Simulation summary

TbCuS2 in P21/c
functional: r²SCAN
first-neighbor distance r(Cu–S): 2.30 Å
first-neighbor distance r(Tb–S): 2.77 Å

Al6Ir in No. 63
functional: r²SCAN
first-neighbor distance r(Ir–Al): 2.52 Å

Al2Ca2Ge2Sr in No. 71
functional: r²SCAN
first-neighbor distance r(Al–Ge): 2.53 Å
first-neighbor distance r(Ca–Ge): 3.10 Å
first-neighbor distance r(Sr–Al): 3.39 Å

Cu2RhTe4 in No. 74
functional: r²SCAN
first-neighbor distance r(Cu–Te): 2.54 Å
first-neighbor distance r(Rh–Te): 2.64 Å

Bi2Y5Zn in No. 62
functional: r2SCAN+rVV10
first-neighbor distance r(Y–Zn): 2.87 Å
first-neighbor distance r(Y–Bi): 3.17 Å

O8PaPuV2 in No. 1
functional: r2SCAN+U
first-neighbor distance r(V–O): 1.83 Å
first-neighbor distance r(Pa–O): 2.15 Å
first-neighbor distance r(Pu–O): 2.25 Å

PPd5Y in No. 123
functional: r²SCAN
first-neighbor distance r(Pd–P): 2.45 Å
first-neighbor distance r(Y–Pd): 2.84 Å

ordered ScCu2Ga1.5Al0.5 in No. 115
functional: r²SCAN
first-neighbor distance r(Cu–Ga): 2.31 Å
first-neighbor distance r(Cu–Al): 2.43 Å
first-neighbor distance r(Sc–Cu): 2.96 Å